{"formula": "Nb4Al3", "sg": "Cmmm", "case": "Sn substituting for Al, 1 in 12", "xc": "DFT (PBEsol)", "substitutional energy [eV]": 0.86}
{"formula": "BeAg2SiSe4", "sg": "I-4, No. 82", "case": "Co_Ag center (site 1 of 2), 1 in every 10 substituted", "xc": "DFT (PBEsol)", "substitutional energy [eV]": 1.20}
{"formula": "Mg5PdZn2", "sg": "Fmmm, No. 69", "case": "Ag_Pd center, 1 in every 4 substituted", "xc": "r2SCAN meta-GGA", "substitutional energy [eV]": 1.00}
{"formula": "V2Ru3", "sg": "I4/mmm, No. 139", "case": "Zr_V center, 1 in every 10 substituted", "xc": "PET-OMat-S (machine-learned potential)", "substitutional energy [eV]": 0.15}
{"formula": "Rb2TaF2Br4", "sg": "C2/m", "case": "Cl substituting for Br (site 2 of 2), 1 in 16", "xc": "DFT (PBEsol)", "substitutional energy [eV]": -0.36}
{"formula": "Mo3SnS6Se2", "sg": "P3m1, No. 156", "case": "Ge_Sn center, 1 in every 4 substituted", "xc": "MACE-MPA-0 (machine-learned potential)", "remark": "doubtful: it includes the strain energy of another functional's geometry", "substitutional energy [eV]": 0.12}
{"formula": "Nb2AlC MAX phase", "case": "Au_Al center, 1 in every 8 substituted", "xc": "DFT (PBEsol)", "remark": "doubtful", "substitutional energy [eV]": 0.62}
{"formula": "palmierite-type strontium orthovanadate", "case": "Ir_Sr center (10-fold site), 1 in every 6 substituted", "xc": "HSE06 hybrid DFT", "substitutional energy [eV]": 10.20}
{"formula": "MgPt7Ge2Bi2", "sg": "Fmmm, No. 69", "case": "Al_Ge center, 1 in every 4 substituted", "xc": "optB88-vdW", "remark": "doubtful: it includes the strain energy of another functional's geometry", "substitutional energy [eV]": -0.54}
{"formula": "CaRuO3 (calcium ruthenium trioxide)", "sg": "P6322, No. 182", "case": "In_Ca center, 1 in every 6 substituted", "xc": "HSE06 hybrid DFT", "remark": "doubtful: the cell isn't fully relaxed", "substitutional energy [eV]": 2.70}
{"formula": "AlB2-type scandium diboride", "case": "Sb_Sc center, 1 in every 8 substituted", "xc": "SCAN+rVV10", "remark": "doubtful: it includes the strain energy of another functional's geometry", "substitutional energy [eV]": 5.35}
{"formula": "Ba3ZrRu2O9", "sg": "P63/mmc, No. 194", "case": "Sb_Ru center, 1 in every 4 substituted", "xc": "DFT (PBEsol)", "substitutional energy [eV]": -0.69}
{"formula": "ZnSiPAs", "sg": "I212121, No. 24", "case": "Bi_P center, 1 in every 8 substituted", "xc": "DFT-LDA", "remark": "doubtful: it includes the strain energy of another functional's geometry", "substitutional energy [eV]": 1.65}
{"formula": "LaSe2 (lanthanum diselenide)", "sg": "P21/c, No. 14", "case": "Bi_Se center (next to 1 Se), 1 in every 16 substituted", "xc": "r2SCAN meta-GGA", "remark": "doubtful", "substitutional energy [eV]": 1.24}
{"formula": "A15 Ta3Au", "case": "W_Ta center, 1 in every 24 substituted", "xc": "HSE06 hybrid DFT", "substitutional energy [eV]": 0.57}
{"formula": "Zr3Co2Ga4", "sg": "P-6, No. 174", "case": "Mn_Co center (next to 3 Ga and 6 Zr), 1 in every 6 substituted", "xc": "r2SCAN+rVV10", "substitutional energy [eV]": 0.96}
{"formula": "cubic double perovskite strontium aluminum tantalate", "case": "Ag_Al center, 1 in every 4 substituted", "xc": "DFT (PBEsol)", "substitutional energy [eV]": 9.50}
{"formula": "Ca2VN3", "sg": "Cmc21", "case": "Mo substituting for V, 1 in 6", "xc": "HSE06 hybrid DFT", "substitutional energy [eV]": 2.11}
{"formula": "Cd2ZnSSe2", "sg": "P3m1, No. 156", "case": "Al_Zn center, 1 in every 4 substituted", "xc": "HSE06 hybrid DFT", "remark": "doubtful: it includes the strain energy of another functional's geometry", "substitutional energy [eV]": 0.86}
{"formula": "PtNi7Ge5Si3", "sg": "Pm, No. 6", "case": "Fe_Ni center (site 2 of 7), 1 in every 14 substituted", "xc": "vdW-DF2", "remark": "doubtful: it includes the strain energy of another functional's geometry", "substitutional energy [eV]": 0.54}
{"formula": "HfMoGe", "sg": "P31m, No. 157", "case": "W_Hf center, 1 in every 9 substituted", "xc": "DFT (PBEsol)", "substitutional energy [eV]": 1.54}
{"formula": "Hf2InTe4", "sg": "P2/m, No. 10", "case": "Nb_Hf center (site 1 of 2), 1 in every 8 substituted", "xc": "PET-OMAD-S (machine-learned potential)", "substitutional energy [eV]": 1.28}
{"formula": "Ta5VSn2", "sg": "P-4m2, No. 115", "case": "Mo_V center, 1 in every 4 substituted", "xc": "HSE06 hybrid DFT", "remark": "doubtful: it includes the strain energy of another functional's geometry", "substitutional energy [eV]": -0.28}
{"formula": "A15 V3Au", "case": "Na_Au center, 1 in every 8 substituted", "xc": "PET-MAD-S 1.6 (machine-learned potential)", "substitutional energy [eV]": 4.22}